## InCrSe3 (P21/m)
r2SCAN+rVV10 results
modulus of the chromium nuclear quadrupole coupling e²Qq/h: 2.04 MHz
highest ν$_{NQR}$(Cr): 1.12 MHz

## La$_{3}$BeInS$_{7}$ (#173)
r2SCAN results
modulus of the beryllium nuclear quadrupole coupling e²Qq/h: 0.108 MHz
highest ν$_{NQR}$(Be): 0.054 MHz
electric field gradient V$_{zz}$ at In: 0.71 ×10²¹ V/m²
electric field gradient asymmetry η at the indium nucleus: 0.00
modulus of the indium nuclear quadrupole coupling e²Qq/h: 13.2 MHz
highest ν$_{NQR}$(In): 2.21 MHz

## SrLaAu10 (Pmmm)
r2SCAN results
modulus of the lanthanum nuclear quadrupole coupling e²Qq/h: 59.0 MHz
highest ν$_{NQR}$(La): 12.6 MHz

## Sc$_{2}$MgInN (#123)
r2SCAN results
modulus of the magnesium nuclear quadrupole coupling e²Qq/h: 10.9 MHz
highest ν$_{NQR}$(Mg): 3.27 MHz
electric field gradient V$_{zz}$ at In: -1.33 ×10²¹ V/m²
electric field gradient asymmetry η at the indium nucleus: 0.00
modulus of the indium nuclear quadrupole coupling e²Qq/h: 24.9 MHz
highest ν$_{NQR}$(In): 4.14 MHz

## Bi$_{2}$SbAs (#160)
r2SCAN+rVV10 results
modulus of the arsenic nuclear quadrupole coupling e²Qq/h: 38.5 MHz
highest ν$_{NQR}$(As): 19.3 MHz

## RbLuP2S6 (P-1)
r2SCAN results
modulus of the lutetium nuclear quadrupole coupling e²Qq/h: 916 MHz
highest ν$_{NQR}$(Lu): 190 MHz

## Rb$_{2}$CrO$_{3}$ (#15)
r2SCAN+U results
modulus of the chromium nuclear quadrupole coupling e²Qq/h: 18.5 MHz
highest ν$_{NQR}$(Cr): 9.48 MHz

## NiHfF6 (R-3)
r2SCAN+U results
modulus of the hafnium nuclear quadrupole coupling e²Qq/h: 128 MHz
highest ν$_{NQR}$(Hf): 27.4 MHz
electric field gradient V$_{zz}$ at F: 7.85 ×10²¹ V/m²
electric field gradient asymmetry η at the fluorine nucleus: 0.14

## Mg$_{14}$ZnVO$_{16}$ (#123)
r2SCAN+U results
modulus of the vanadium nuclear quadrupole coupling e²Qq/h: 1.11 MHz
highest ν$_{NQR}$(V): 0.237 MHz

## ScRu$_{3}$Al$_{2}$ (#65)
r2SCAN results
modulus of the aluminum nuclear quadrupole coupling e²Qq/h: 1.90 MHz
highest ν$_{NQR}$(Al): 0.525 MHz

## Na$_{2}$Hg(SO$_{4}$)$_{2}$ (#15)
r2SCAN results
modulus of the sulfur nuclear quadrupole coupling e²Qq/h: 1.92 MHz
highest ν$_{NQR}$(S): 1.10 MHz

## NaRu(CO$_{3}$)$_{2}$ (#148)
r2SCAN results
modulus of the ruthenium nuclear quadrupole coupling e²Qq/h: 219 MHz
highest ν$_{NQR}$(Ru): 65.6 MHz
electric field gradient V$_{zz}$ at C: 2.84 ×10²¹ V/m²
electric field gradient asymmetry η at the carbon nucleus: 0.01
electric field gradient V$_{zz}$ at O: 12.5 ×10²¹ V/m²
electric field gradient asymmetry η at the oxygen nucleus: 0.88

## Ta$_{3}$GeB (#63)
r2SCAN results
modulus of the boron nuclear quadrupole coupling e²Qq/h: 0.336 MHz
highest ν$_{NQR}$(B): 0.168 MHz

## C$_{16}$H$_{18}$Cl$_{2}$N$_{2}$OZn (#2)
r2SCAN+rVV10 results
modulus of the oxygen nuclear quadrupole coupling e²Qq/h: 10.3 MHz
highest ν$_{NQR}$(O): 2.93 MHz

## Nb5GaGe2 (I4/mcm)
r2SCAN results
modulus of the germanium nuclear quadrupole coupling e²Qq/h: 35.5 MHz
highest ν$_{NQR}$(Ge): 5.87 MHz

## VNICl3 (P-1)
r2SCAN+U+rVV10 results
modulus of the nitrogen nuclear quadrupole coupling e²Qq/h: 0.869 MHz
highest ν$_{NQR}$(N): 0.718 MHz
electric field gradient V$_{zz}$ at I: 152 ×10²¹ V/m²
electric field gradient asymmetry η at the iodine nucleus: 0.02
modulus of the iodine nuclear quadrupole coupling e²Qq/h: 2536 MHz
highest ν$_{NQR}$(I): 761 MHz